At the r2SCAN+rVV10 level, monoclinic C6H8N2O3S (P2_1/c, #14) shows a density-of-states mass of conduction electrons of 7.8 m_0, a Nc at 300 K of 5.5e+20 cm^-3, a CB1–CB2 separation of 0.00 eV, an effective mass of holes of 6.5 m_0, a hole DOS effective mass of 8.2 m_0 and a valence-band effective DOS at 300 K of 5.9e+20 cm^-3.